With r2SCAN+rVV10, we obtain for In2SeS2 (#109) a mean Bader atomic volume of indium of 19.4 Å^3, a mean Bader atomic volume of selenium of 45.1 Å^3 and a mean Bader atomic volume of sulfur of 32.8 Å^3.
With r2SCAN, we obtain for Cu4Zn3 (R-3) a (ρλ)_max (worst transport axis) of 7.85 ×10⁻¹⁶ Ω m².
With r2SCAN, we obtain for BaIn (I4/mmm) a calculated VBM–CBM gap of 0.0 eV.
Calculations on ZrTiN (#59) with r2SCAN yield a R(450 nm) of 53 %, a R(550 nm) of 54 %, a R(633 nm) of 56 % and a R(650 nm) of 56 %.